[r2SCAN+D4] orthorhombic ScTeI (Pmmn), gap: HSE06, wavelength: 589, thickness: 500: computed Kane energy at the minimum direct band gap = 0.00 eV
[DFT-PBE] LiVF3 (R-3c): formation energy = -2.63 eV/atom
[DFT (r2SCAN)] NiOsO4 (Cmmm): magnetization M = 0.16 Bohr magnetons per atom
[r2SCAN+rVV10] monoclinic thorium selenite (Th(SeO3)2) (C2/m): density ρ = 4.60 g/cm3, signed distance to the hull of all other phases (positive above) = 91 meV per atom, atomisation energy per atom = 5.13 eV/atom
[hybrid DFT (HSE06)] tetragonal aluminum chromium selenide (Al2CrSe4) (P4_2/mnm): computed band gap Eg = 2.83 eV
[DFT (r2SCAN)] TmHg3 (P63/mmc) (remark: 4f moments left out): magnetization M = 0.00 Bohr magnetons per atom
[DFT (r2SCAN)] orthorhombic intermetallic La2RhIr (Amm2): shear modulus of elasticity = 21 GPa, Young's modulus E = 59 GPa
[HSEsol] trigonal lithium bismuth bromide (LiBiBr6) (P312): average volume per atom = 32.8 Å^3/atom
[r2SCAN+rVV10] orthorhombic bismuth monoselenide (BiSe) (Pnnm): formation energy = -0.26 eV/atom; vs lab value: BiSe (P-3m1): formation enthalpy = -0.228 eV/atom (298.15 K, solution calorimetry)
[r2SCAN+rVV10] triclinic Rb2AsTe3 (P-1): formation energy = -0.65 eV/atom
[DFT (r2SCAN)] orthorhombic scandium arsenate (ScAsO4) (Cmcm): density ρ = 3.64 g/cm3, signed distance to the hull of all other phases (positive above) = 61 meV per atom
[DFT (r2SCAN)] cubic cesium rubidium gallium fluoride (Cs2RbGaF6) (Fm-3m): formation energy = -3.07 eV/atom